Computed values

DFT-HSE06 gives an O-vacancy complex with 2 N in place of 2 neighboring O, near the interface between amorphous HfO<sub>2</sub> and the amorphous In<sub>2</sub>O<sub>3</sub> beneath it (1.3 Å deep in a-In<sub>2</sub>O<sub>3</sub>, measured from interface 1) (remark: one site in one model; a nearby site is lower; a lower state of another sort isn't counted; a lower structure may be missing; the defect moves or rebonds away from this site; an unsure charge correction; not checked against measurements) a passivation energy E<sub>pass</sub> with N<sub>2</sub> and O<sub>2</sub> molecules as atom reservoirs, negative for exothermic, at mid-gap E<sub>F</sub> of amorphous In<sub>2</sub>O<sub>3</sub> of 4.34 eV.